Calculated properties

| Compound | Case | Theory | Remark | Result |
|---|---|---|---|---|
| amorphous TaSi2 | melt-quenched | DFT-PBEsol | a learned potential made the glass | characteristic distance from Ta to its nearest Ta neighbour 2.99 Å; typical interatomic distance from tantalum to the closest silicon 2.55 Å; characteristic distance from Si to its nearest Si neighbour 2.44 Å |
| lone iridium adatom at an A step on Ir(111) whose edge has magnesium in every second site | - | transition-state theory on PBEsol with r2SCAN+rVV10's prefactor | the same calculation in r2SCAN+rVV10 missed its lab check on barriers; the adatom is metastable, as it's lower once it enters or rearranges the surface; the added element's arrangement is assumed | Γ_hop per path for step descent at 25 °C 1.2e-09 s⁻¹; Γ_hop per path for step descent at 100 °C 2.2e-05 s⁻¹; Γ_hop per path for step descent at 250 °C 1.7 s⁻¹; Γ_hop per path for step descent at 400 °C 840 s⁻¹ |
| a-HfO2 with an OH site density of 6.7 sites/nm² | reaction O-H* + HfI4 → O-HfI3* + HI at a full inhibitor layer of ethanol (bound by EtOH + OH* → C2H5O* + H2O; 5.9 per nm²), surface cell area 1.19 nm², p = 10 Pa | transition-state theory on optB88-vdW//r2SCAN+rVV10 | not checked against measurements; a lower path may exist; an unconfirmed saddle; one patch of a glass that a learned potential made; the separated products may be too high; with estimated vibrations | log10(net TOF / s⁻¹) at 150 °C, without competing reactions -4.3; log10(net TOF / s⁻¹) at 250 °C, without competing reactions -3.9; log10(net TOF / s⁻¹) at 350 °C, without competing reactions -3.6 |
| elementary step SiH2SiH2* → 2SiH2* on the Mo(111) surface | - | harmonic transition-state theory on RPBE//rev-vdW-DF2 | the barrier may be too low, as DFT didn't follow the whole path; the saddle is mainly another motion than the bond's breaking | log10 of the rate constant of the forward reaction in s⁻¹ at 200 °C 6.5; log10 of the rate constant of the forward reaction in s⁻¹ at 300 °C 7.7; log10 of the rate constant of the forward reaction in s⁻¹ at 400 °C 8.6; log10 of the reverse rate coefficient in s⁻¹ per surface site at 300 °C, for unit coverages of the reacting species -3.5 |